DFT results

[PBEsol on HSE06 geometries] alpha-alumina (space group R-3c), Zr_Al–Si_Al pair, charge -1, spin 1/2, about C1 symmetry, nucleus: Zr with 6 O at 2.10 to 2.23 Å, part of the defect and with the most spin (remark: this charge is never the stable one): net spin on the atom (in its Voronoi cell) = 0.538 electrons
[r2SCAN on HSE06 geometries] monoclinic HfO2 (space group P21/c), N on O's site next to Y on Hf's site, charge -1, spin 1/2, on the O site with 4 Hf at a mean 2.20 Å, about C1 symmetry, nucleus: Hf with 6 O at 2.06 to 2.24 Å and 1 N at 2.22 Å, 2.22 Å from the atom with the most spin (remark: this charge is never the stable one): net spin on the atom (in its Voronoi cell) = -0.008 electrons
[DFT-HSE06] gallium arsenide, V_Ga–Si_Ga pair, charge 0, spin 1, about C1 symmetry, nucleus: As with 1 Si at 2.36 Å and 2 Ga at 2.46 to 2.48 Å, 3.9 Å from the atom with the most spin (remark: the ground state is unsure): net spin on the atom (in its Voronoi cell) = 0.054 electrons, net s spin on the atom (in its PAW sphere) = 0.005 electrons, net p spin on the atom (in its PAW sphere) = 0.025 electrons, net d spin on the atom (in its PAW sphere) = 0.001 electrons
[DD-PBE0 on HSE06 geometries] zinc-blende Si0.5Ge0.5, V_Si–Ga_Si pair, an ordered alloy, charge 0, spin 1/2, about C1 symmetry, nucleus: Ge with 2 Si at 2.43 to 2.45 Å and 1 Ga at 2.56 Å, 3.63 Å from the atom with the most spin: net spin on the atom (in its Voronoi cell) = 0.049 electrons